Calculated properties

formula	symmetry	theory	θD from elastic constants [K]
NbV₂Si	Ama2, no. 40	DFT-PBEsol	440.5
CaSe₂	C2/c, no. 15	DFT-r2SCAN	251.6
Zn₅Sc₃	Cmmm, no. 65	DFT-r2SCAN	357.1
AlCu₅	P2/m, no. 10	DFT-PBEsol	363.8